- sublimation 1/2 Os2(C5Me5)2H4(s) → OsC10H17(g), molecular solid, P2/c, 2 f.u. per primitive cell: PBE0-D4//rev-vdW-DF2 (remark: the same calculation in rev-vdW-DF2 missed its lab check on differences between like compounds) magnitude of the static lattice energy (vibrations neglected) 322.8 kJ mol⁻¹, ΔH_subl at T = 298 K 316.2 kJ mol⁻¹
- solid Ni(C12H15N2Si)2 (C12H15N2Si has SMILES C[Si](C)(C)[N-]c1cccc2cccnc12), molecular crystal, space group C2/c, 4 formula units per primitive cell: r2SCAN+rVV10//rev-vdW-DF2 (remark: the same calculation in rev-vdW-DF2 missed its lab check on differences between like compounds) magnitude of the static lattice energy (vibrations neglected) 165.8 kJ mol⁻¹, molar enthalpy of sublimation at T = 298 K, taken as the electronic sublimation energy minus 2RT 160.8 kJ mol⁻¹